DFT results

- Si0.5Ge0.5(100) with Si–Ge dimers each carrying OH on the Si and H on the Ge, the OH alternating sides along the row, tetrakis(dimethylamido)hafnium adsorbed, lateral cell area: 1.22 nm²: r2SCAN+rVV10 (remark: one random arrangement of the alloy) closest N···Si contact, N of the molecule to Si of the surface 1.91 angstrom, closest Hf···O contact, Hf of the molecule to O of the surface 2.21 angstrom, closest N···H contact, N of the molecule to H of the surface 2.01 angstrom, maximum fractional increase in the molecule's Hf-N bond length upon adsorption 12 %